Computed values

| Compound | Case | Method | Remark | Mean reaction energy per molecule [eV] | Reaction energy of putting back the most weakly held molecule [eV] |
|---|---|---|---|---|---|
| amorphous SiO2 with 4.1 OH per nm² | full inhibitor layer of 1,2,4-triazole (bound by triazole + OH* → C2H2N3* + H2O), 1.45 nm² cell, 3.4 molecules per nm² | r²SCAN+rVV10 | this method missed its lab check on layers' densities and losses; one patch of a glass that a learned potential made; the full layer is unfavourable at 200 °C and 100 Pa; the slab has a lower form; this layer may not form | 0.49 | 0.67 |